Computed values

Task: estimate the r2SCAN result for a (100) film of TaRuRhGe (about 8 Å thick).
Answer: density of states within about 0.2 eV of the Fermi level 0.695 states/eV per atom

Q: What does r2SCAN+SOC give for the RuMoHf2 (110) surface [P4/mmm, No. 123] (6.8 Å thick layer)?
A: The density of states within about 0.2 eV of the Fermi level is 1.230 states/eV per atom.

Task: estimate the OFR2 result for the Bi2AuPd3Sb6 (0001) surface [R-3, No. 148] (7.4 Å thick layer) (remark: doubtful).
Answer: density of states within about 0.2 eV of the Fermi level 0.298 states/eV per atom

Q: What does HSE06 give for a (110)-oriented film of ZnRhRuTi (thickness ~8 Å, Ir replacing the outermost Rh atoms)?
A: The density of states within about 0.2 eV of the Fermi level is 0.429 states/eV per atom.

Q: What does BLYP give for a (10-11)-oriented film of SnFe3Ge (around 8 Å in thickness, indices relative to the ordered structure's axes, outermost Fe exchanged for Ru)?
A: The density of states within about 0.2 eV of the Fermi level is 0.689 states/eV per atom, the spin polarisation near the Fermi level is 0.24 % and the largest spin moment on one atom is 2.012 μB.

Task: estimate the r2SCAN+SOC result for BaCu2In [R-3m].
Answer: density of states within about 0.2 eV of the Fermi level 0.539 states/eV per atom and mean Fermi velocity 5.501 10⁵ m/s

Q: What does r2SCAN give for the Pd2WNbSi2 (010) surface [P21/m, No. 11] (3.7 Å thick layer)?
A: The density of states within about 0.2 eV of the Fermi level is 0.600 states/eV per atom.

Task: estimate the r2SCAN+SOC result for the AgSrBa2 (010) surface [Pnma, No. 62] (11.1 Å thick layer).
Answer: density of states within about 0.2 eV of the Fermi level 1.409 states/eV per atom

Q: What does PBEsol give for the (110) surface of Sc8RuCu2 [C2/m] (13.4 Å film)?
A: The density of states within about 0.2 eV of the Fermi level is 1.051 states/eV per atom.

Q: What does PBEsol give for the (100) surface of Nb3WMo2 [Cmmm] (4.5 Å film)?
A: The density of states within about 0.2 eV of the Fermi level is 1.315 states/eV per atom.

Task: estimate the HSE06 result for the (101) surface of CaSc4Zn5 [P4/mmm] (13.2 Å film).
Answer: density of states within about 0.2 eV of the Fermi level 0.582 states/eV per atom

Task: estimate the PBEsol result for the CoRuSi2 (100) surface [P21, No. 4] (9.1 Å thick layer).
Answer: density of states within about 0.2 eV of the Fermi level 0.484 states/eV per atom and largest spin moment on one atom 0.000 μB